r²SCAN predicts that La2SnO5 (Pnma) has a density of 6.39 g/cm³, an energy above competing phases of 54 meV/atom and a cohesive energy of 6.20 eV/atom.

r2SCAN+rVV10 gives Ba2Zn2Sb3 (C2/m) a density of 5.84 g/cm³, an energy above competing phases of 20 meV/atom, a cohesive energy of 3.13 eV/atom and a states at Fermi level of 0.02 per eV per atom.

r²SCAN predicts that V3CAs (Cmcm) has a density of 6.65 g/cm³, an energy above competing phases of 23 meV/atom, a cohesive energy of 5.50 eV/atom and a states at Fermi level of 0.66 per eV per atom.

r2SCAN+rVV10 predicts that PbSn4Te5 (I4/mmm) has a density of 6.80 g/cm³, an energy above competing phases of 4 meV/atom and a cohesive energy of 3.27 eV/atom.

r²SCAN predicts that ThAs (Fm-3m) (without spin polarization) has a density of 9.39 g/cm³, a cohesive energy of 5.99 eV/atom and a states at Fermi level of 0.648 per eV per atom.

r²SCAN gives Hf4NiRh (F-43m) a density of 13.04 g/cm³, an energy above competing phases of -2 meV/atom, a cohesive energy of 6.41 eV/atom and a states at Fermi level of 0.99 per eV per atom.

r²SCAN predicts that Ba2PbBiO6 (C2/m) has a density of 8.06 g/cm³, an energy above competing phases of 1 meV/atom, a cohesive energy of 4.56 eV/atom and a states at Fermi level of 0.09 per eV per atom.

r2SCAN+rVV10 gives Ga5As3Se3 (Pmm2) a density of 5.17 g/cm³, an energy above competing phases of 7 meV/atom and a cohesive energy of 3.50 eV/atom.

r2SCAN+rVV10 predicts that CuAlSeS (I212121) has a density of 4.25 g/cm³, an energy above competing phases of 9 meV/atom and a cohesive energy of 4.25 eV/atom.

r2SCAN+rVV10 predicts that LiSr3SbO6 (R-3c) has a density of 5.28 g/cm³, an energy above competing phases of -57 meV/atom and a cohesive energy of 5.14 eV/atom.

HSE06 predicts that Dy2O2Te (I4/mmm) has a density of 8.46 g/cm³ and an energy above competing phases of 11 meV/atom.

r2SCAN+U predicts that NiMn2V3(PO4)6 (R3) has a density of 3.41 g/cm³ and an energy above competing phases of 22 meV/atom.